{"compound": "tetragonal CaNbIr2Al", "space_group": "I-4m2", "system": "(100) slab, 6.2-Å-thick slab", "method": "LDA", "density of states within about 0.2 eV of the Fermi level [states/eV per atom]": 0.753}
{"compound": "CaGeO3 perovskite", "space_group": "Pnma", "system": "K substituting for Ca, 25% K", "method": "HSE06", "remark": "doubtful", "net spin moment of the cell [μB]": 0.997}
{"compound": "orthorhombic InAlO3", "space_group": "Pnma", "system": "(100) slab, 7.9-Å-thick slab", "method": "PBEsol", "surface energy [J/m²]": 1.53}
{"compound": "CdI2-type ZrTe2", "system": "Ba at the Zr position (BaZr), 1 of 9 replaced", "method": "rev-vdW-DF2", "substitution energy [eV]": 1.39}
{"compound": "K2SiAs2", "space_group": "Ibam", "system": "Se substituting for As, 1 in 12", "method": "r2SCANh", "calculated gap between filled and empty levels [eV]": 1.035, "net spin moment of the cell [μB]": 1, "largest spin moment on one atom [μB]": 0.252}
{"compound": "CoPdSi4", "space_group": "R-3m", "method": "optB88-vdW", "remark": "doubtful: it includes the strain energy of another functional's geometry", "formation energy [eV per atom]": -0.20}
{"compound": "orthorhombic LaYCo2", "space_group": "Amm2", "method": "WC", "remark": "doubtful: it includes the strain energy of another functional's geometry", "formation energy [eV per atom]": -0.06}
{"compound": "orthorhombic Pb4SnS3Se2", "space_group": "Imm2", "system": "Ag at the Pb position (AgPb) (site 4 of 4), 1 of 12 replaced", "method": "LDA", "substitution energy [eV]": 1.25}